Calculated properties

Compound  Space group  System  Method  ε(+/0) − E_v [eV]  E_c − ε(+/0) [eV]  ε(0/−) − E_v [eV]  E_c − ε(0/−) [eV]
trigonal BaGeO6Te  P312, trigonal  N on the O site  r²SCAN with HSE06 band edges  1.40  3.63  2.98  2.04